Task: estimate the LAK on r2SCAN geometries result for an O atom (bonded to 4 Zn; 3.48 Å from the defect) at interstitial H (charge +1; as a hydroxyl; nearest metals Ga at 2.5 Å, Zn at 2.6 Å, Zn at 2.6 Å, Ga at 2.7 Å and In at 2.7 Å) in amorphous In-Ga-Zn oxide (In:Ga:Zn = 1:1:2) (remark: such values missed their lab check; a learned potential made the glass).
Answer: C_Q(¹⁷O) -2.46 MHz

Q: What does scalar-relativistic MP2 give for an isolated pair of neutral Kr and Ag atoms (lowest electronic state found, classical scattering by the repulsive part of the potential, by centre-of-mass energy) (remark: not checked against measurements)?
A: The σm at 100 eV is 4.73 Å² and the σm at 300 eV is 3.04 Å².

Task: estimate the PBEsol result for the Σ13 (320)[001] symmetric tilt grain boundary in L12 Al3Sc (remark: not checked against measurements; a lower structure may exist; the cut leaves faces that lie above the crystal's plain ones).
Answer: work of separation of the interface 2.71 J/m²

Q: What does optB88-vdW//rev-vdW-DF2 give for CHC* → CH* + C* on Ru(0001) (remark: the same calculation in rev-vdW-DF2 missed its lab check)?
A: The ETS − EIS, with the adsorbed reactant as initial state is 1.03 eV.

Q: What does r2SCAN-D4//ωB97X-D3(BJ) give for the gas-phase dissociation ZrCl3(SMe) → ZrCl3 + SMe (remark: not checked against measurements)?
A: The bond dissociation energy D_0 is 3.54 eV.

Q: What does PBEsol ΔSCF on r2SCAN+rVV10 geometries give for a surface O atom (bonded to H and 2 Al, and to C of the adsorbate; donating 2 H bonds to O; 0.1 Å above the adsorbate-free surface's top heavy atom) beside intact adsorbed CF2 on hydroxylated α-Al2O3(0001) surface with 15.3 bridging OH groups per nm² (θ = 0.73 nm⁻²) (remark: its lab check passed, but had no case like this)?
A: The oxygen 1s ionisation energy referred to the adsorbate-free surface's vacuum level after calibration against a single measured line is 537.18 eV and the O 1s core-level shift with respect to the substrate line is 2.84 eV.

Task: estimate the r²SCAN result for a nearest-neighbor Se_{Si}–v_{Si} pair in 4H-SiC (at the global minimum of its migration energy profile) (remark: a rival form or path lies close; the supercell may bias an open shell's anisotropy; not checked against measurements).
Answer: min eig(Pij), elastic dipole tensor, q = +1, EF − E_VBM = 0 (positive for expansion) -24.2 eV, intermediate principal double-force moment of the defect (elastic dipole, positive = expansive), charge +1, Fermi level at the top of the valence band -2.9 eV and highest principal component of the elastic dipole tensor, P_max (charge state +1, Fermi level at the valence band maximum, positive for expansion of the host) 5.6 eV

Q: What does ωB97M-V//ωB97X-D3(BJ) give for the gas-phase oxidative addition Ir(C2H4)Cp + CH3OH → IrH(C2H4)(CH3O)Cp (remark: this method missed its lab check on transition metals' reaction enthalpies)?
A: The enthalpy of reaction at 298 K is -93.1 kJ/mol, the reaction free energy ΔG at 100 °C and 1 bar is -27.1 kJ/mol, the reaction free energy ΔG at 200 °C and 1 bar is -9.2 kJ/mol, the reaction free energy ΔG at 300 °C and 1 bar is 8.5 kJ/mol and the reaction free energy ΔG at 400 °C and 1 bar is 26.2 kJ/mol.